First-principles data

At the r2SCAN+rVV10 level, the band of the O-H stretch of hydrogen-bonded OH bonded to Si (one mode per cell) at the reacting site after the step O-SiMe3* + HfCl4 → O-HfCl3* + SiMe3Cl (earlier: SiMe3(NMe2) binds at O-H and loses NMe2 as HNMe2) on α-cristobalite SiO2(101) surface with 4.9 single silanol groups per nm² (1.6 nm² cell) (remark: not checked against measurements; the product may have lower forms) shows an IR intensity per cell from the dynamic dipole normal to the surface of 110 km/mol.